Simulation summary

With PBE, we obtain for HfZrO4 (I41/a) a crystallographic density Dx of 8.075 g/cc, a nearest-neighbor distance averaged over all atoms of 2.074 Å, an a-axis length of 5.108 Å, a unit-cell parameter c of 10.52 Å and a Zr-site bond length averaged over the 4 nearest neighbours of 2.073 Å.

Calculations on HfW5N6 (C2/m) with PBEsol yield a density of states N(E) averaged over approximately EF ± 0.4 eV of 0.419 states/eV per atom.